Computed values

According to r2SCAN, As$_2$CaGdPd$_2$ (0001) (space group P6$_3$/mmc, no. 194) has a surface energy per unit area of 1.08 J m⁻².

According to r2SCAN, InAlBi2 (space group I-42d) has a net magnetic moment μ of 0.00 μB/atom.

According to r2SCAN, WC-type CMo (11$\bar{2}$0) has an electron work function of 4.22 eV. As measured, CMo (phase not stated) has a work function of 3.8 eV.

According to HSE06 with spin-orbit coupling, STeTl (space group P1, no. 1) has a Rashba-like share of the spin pattern at the top of the valence band (HSE06 hybrid functional) of 46 %.

At the Boltzmann equation in r2SCAN+rVV10 level, AsCuGeTe (space group Pca2$_1$, no. 29) (temperature: 300) (remark: without scattering by electrons) shows an average lattice thermal conductivity at room temperature from the Boltzmann transport equation with r2SCAN of 7.26 W/(m K), a smallest principal value of the lattice thermal conductivity tensor at room temperature from the Boltzmann transport equation with r²SCAN of 6.94 W/(m K) and a max-to-min anisotropy ratio of the phonon thermal conductivity at room temperature from r²SCAN BTE calculations of 1.07.

According to r2SCAN, AgBa$_2$O$_6$Te (101) (space group I4/m, no. 87) has a surface energy per unit area of 0.86 J m⁻².

At the Boltzmann equation in PET-MAD, on a structure that the potential relaxed and DFT didn't level, AsNSr$_2$Zn (space group P2$_1$/m, no. 11) (temperature: 300) shows a coherence fraction κ$_C$/κ$_L$ at room temperature (MLIP, BTE) of 3.44 %, a proportion of heat-carrying phonon scattering due to 4-phonon interactions at room temperature (Peierls-Boltzmann equation, machine-learning force field) of 8.5 %, a phonon mean free path at 50% cumulative lattice thermal conductivity at room temperature (BTE, machine-learning potential) of 22.2 nm, a phonon thermal conductivity along a at room temperature from the BTE with MLIP force constants of 2.96 W/(m K), a b-axis lattice thermal conductivity at room temperature (machine-learned interatomic potential, phonon BTE) of 4.91 W/(m K) and a lattice contribution to the c-axis thermal conductivity at room temperature from Boltzmann transport theory with a machine learning potential (MLP) of 2.52 W/(m K).

According to AMSET without the carriers' screening of phonons (r2SCAN's bands fitted to HSE06's, with spin-orbit coupling), CdTe$_3$Zn$_2$ (space group Imm2, no. 44) (temperature: 900, bands: hse06, carriers: holes, doping: 19) has a hole mobility at 900 K (AMSET) of 20 cm2/V·s, a second-best-axis μ$_p$ at 900 K computed with AMSET of 19 cm2/V·s, a ratio of POP to total scattering rate for holes in the pristine crystal at T = 900 K of 92 %, a 1/τ$_{POP}$ (holes, pure crystal, 900 K) of 147.0 per ps, an AMSET-calculated mobility at 900 K for a hole concentration of 10¹⁹ cm⁻³ of 18 cm2/V·s and a p-type conductivity at p = 10¹⁹ cm⁻³ and 900 K (AMSET) of 28 S/cm.

At the HSE06 level, F$_5$K$_2$V (space group P4/mmm, no. 123) shows a Δn at 193 nm (HSE06 bands) of 0.170 and a real part of the complex refractive index at 193 nm from HSE06 bands of 1.50.

According to r2SCAN, B$_6$GaO$_{18}$ScSr$_6$ (10$\bar{1}$0) (space group R$\bar{3}$, no. 148) has a surface energy per unit area of 1.12 J m⁻².

At the Eliashberg theory (on r2SCAN's linear response, with PBEsol's spin-orbit correction) level, YHf2Ga9 (space group P4/mmm) shows a λ × mean-squared phonon energy from r2SCAN (SOC correction included, if any) of 115 meV² and an ω$_{log}$ (r2SCAN, with any SOC correction) of 12.1 meV.

At the r2SCAN level, Li$_4$O$_5$Ti$_2$ (001) (space group Cmmm, no. 65) shows a surface energy per unit area of 0.91 J m⁻².

According to r2SCAN+rVV10, Ca$_6$O$_8$Ti (space group Fm$\bar{3}$m, no. 225) has a volume of 13.8 A^3/atom.

At the evGW0 level, ordered Mg$_{0.5}$Cd$_{0.25}$Zn$_{0.25}$O (space group I$\bar{4}$2m, no. 121) shows a calculated E$_g$ of 3.96 eV.

According to r2SCAN, Sr5Bi3O (space group I4/mcm) has a net magnetic moment μ of 0.00 μB/atom.

At the r2SCAN, of the electrons alone, at long wavelengths level, AlTaO4 (space group Pbcn) shows an optical birefringence of 0.115 and a refractive index n of 2.120.

According to r2SCAN+rVV10, the (11-1) surface of Cs2GeSe3 (space group C2/m) has an ionisation energy of 4.41 eV.

According to r2SCAN, NZr$_3$ (11$\bar{2}$0) (space group P6$_3$22, no. 182) has an electron work function of 3.34 eV.

At the r2SCAN+rVV10 level, BaPb$_3$Te$_4$ (space group Cmmm, no. 65) shows a calculated E$_g$ of 1.33 eV.

At the r2SCAN level, AlS$_3$Y (space group Pnma, no. 62) shows a net magnetic moment μ of 0.00 μB/atom.

According to Boltzmann equation in r2SCAN+rVV10, with Li's mass set to 63.5, CdLi$_2$S$_4$Sn (space group Pmn2$_1$, no. 31) (temperature: 300, mass of: Li, mass: 63.5) has an average lattice thermal conductivity at room temperature (BTE, r2SCAN) with the atomic mass of one element changed of 4.84 W/(m K), a largest eigenvalue of κ$_{lat}$ (r2SCAN, phonon BTE, T = 300 K, one element's mass altered) of 5.87 W/(m K), a smallest principal component of the lattice thermal conductivity tensor at room temperature from the Boltzmann transport equation with r²SCAN and a modified mass for one element of 3.37 W/(m K), a ratio of maximum to minimum directional lattice thermal conductivity at room temperature from the Boltzmann transport equation with r2SCAN and an altered atomic mass for one element of 1.74, a direction-averaged κ$_L$ at room temperature without isotope scattering (r2SCAN phonon BTE, modified atomic mass for one element) of 4.97 W/(m K) and an average frequency-normalised phonon broadening at room temperature from Boltzmann transport in r2SCAN with a modified mass for one element of 2.24 %.

According to r2SCAN, Zr9TiIn2 (space group P4/mmm) has a spread of the SC gap Δ(k) over the FS (r2SCAN, incl. any SOC correction) of 39 %, a clean-limit London penetration depth of 94 nm, a ξ$_0$ (clean limit, r2SCAN + any SOC correction) of 53 nm, a λ × mean-squared phonon energy from r2SCAN (SOC correction included, if any) of 177 meV² and an ω$_{log}$ (r2SCAN, with any SOC correction) of 14.2 meV.

According to HSE06, on the structure from r2SCAN+U, of the electrons alone, at long wavelengths, Ba3Fe3SbSi2O14 (space group P321) has a refractive index n of 1.845 and an optical birefringence of 0.043.

According to r2SCAN+rVV10, Cd$_5$OS$_4$ (space group I$\bar{4}$, no. 82) (temperature: 300) has a r2SCAN BTE lattice thermal conductivity along c at room temperature of 4.24 W/(m K).